Computed values

r²SCAN predicts that a (100) slab of LuZrAu$_{4}$ (#12) (17.8 Å slab) (remark: doubtful: it includes the strain energy of another functional's geometry) has a surface energy γ of 1.6 J m-2.
MACE-MPA-0 (machine-learned potential) predicts that a neutral O monovacancy (site 4 of 6) in HfZr$_{3}$O$_{8}$ (#25) (24-atom supercell, elemental reference states) has a formation enthalpy of 6.0 eV.
HSE06 gives Al$_{4}$NAs$_{2}$Sb (#25) a computed VBM–CBM gap of 0.4 eV.
PBEsol gives the (11-20) surface of ZrTiVN3 (P3m1) (6.1 Å film) an average DOS within approximately ±0.2 eV of the Fermi level of 0.527 states/eV per atom.
PBEsol gives a B atom occupying a C lattice site (site 1 of 2) in Si$_{5}$C$_{2}$Ge$_{2}$Sn (#160) (B doping level: 25%) an average DOS within approximately ±0.4 eV of the Fermi level of 0.247 states/eV per atom.
HSE06@PBE predicts that a (010) slab of GeSi$_{2}$N$_{4}$ (#11) (4.4 Å slab) has an IP of 6.7 eV.
MACE-MPA-0 (machine-learned potential) gives TaTiCo$_{6}$Al$_{4}$ (#25) an isotropic shear modulus μ (Hill approximation) of 79.24 GPa, a Hill Young's modulus E$_{H}$ of 209.1 GPa, a highest Γ-point phonon frequency of the simulation cell of 358.6 cm⁻¹ and an alloy formation enthalpy from the Pmma parent compounds TiCo$_{3}$Al$_{2}$ and TaCo$_{3}$Al$_{2}$ of -0.089 meV per atom.
LDA gives a (110) slab of cubic GaN (11.0 Å slab) a ⟨d$_{NN}$⟩ of 1.896 Å, a height difference between the highest and lowest nuclei in the film of 9.506 Å and a minimum interatomic distance of 1.826 Å.
vdW-DF2 predicts that a neutral Pt monovacancy (site 2 of 3) in Pt$_{3}$TeSe$_{5}$ (#156) (36-atom supercell, elemental reference states) (remark: doubtful: it includes the strain energy of another functional's geometry) has a formation enthalpy of 0.8 eV.
HSE06 gives a (11$\bar{2}$0) slab of Al$_{2}$NP (#160) (5.2 Å slab) an electron affinity of 4.1 eV.
LDA gives WRuO$_{4}$ (#113) an average DOS within approximately ±0.4 eV of the Fermi level of 0.284 states/eV per atom.
HSE06@PBE gives a thin (110)-oriented layer of Na$_{2}$Te (thickness of about 8 Å, with substitution of the outermost Na by Ag) an electron affinity of 4.8 eV.
LDA gives a (100) slab of ZrTi$_{5}$N$_{6}$ (#12) (6.4 Å slab) an average DOS within approximately ±0.2 eV of the Fermi level of 0.363 states/eV per atom.
revTPSS predicts that an isolated sheet of 2H-SnS$_{2}$ (1-layer) has an electron affinity of 5.2 eV. As measured, SnS2 (P-3m1) has an electron affinity of 4.16 eV (single crystal, 300 K, slight surface contamination, possible band bending, XPS and IPES).
r²SCAN gives AgHf$_{2}$Sb$_{3}$ (#115) an average DOS within approximately ±0.4 eV of the Fermi level of 0.427 states/eV per atom.
PBEsol gives an In atom occupying a Cr lattice site in Mo$_{3}$CrN$_{4}$ (#164) (1 of 4 replaced) a substitutional energy of 4.0 eV.
PBE gives a (11$\bar{2}$0) slab of Mg$_{2}$CdZnS$_{4}$ (#156) (4.0 Å slab) a ⟨d$_{NN}$⟩ of 2.352 Å, a height difference between the highest and lowest nuclei in the film of 2.637 Å and a minimum interatomic distance of 2.271 Å.
PBEsol+D3 gives a (010) slab of MgCd$_{3}$S$_{2}$Se$_{2}$ (#8) (8.4 Å slab) a computed VBM–CBM gap of 1.9 eV.
PBEsol predicts that a (001) slab of GeSb (#225) (14.3 Å slab) has a vacuum work function of 4.3 eV.
r²SCAN predicts that the (11-20) surface of TaNbC2 (P-6m2) (9.2 Å film) has a vacuum work function of 4.0 eV.
PBE predicts that a Pt atom occupying an Ag lattice site in AgCuIn$_{4}$ (#97) (1 of 4 replaced) has an average DOS within approximately ±0.4 eV of the Fermi level of 0.399 states/eV per atom.
optB88-vdW gives a Cu atom occupying a Be lattice site in BeI$_{2}$ (#15) (1 of 10 replaced) a total magnetization of the cell of 0.969 Bohr magnetons and a highest spin moment of any atom of 0.250 Bohr magnetons.
PBE predicts that CsLaNF (#160) has an elastic modulus C$_{33}$ of 74.76 GPa and an elastic modulus C$_{44}$ of 12.84 GPa.
PBE+D3(BJ) gives a sheet of InS (C2/m) (5 layers) an electron affinity of 4.3 eV.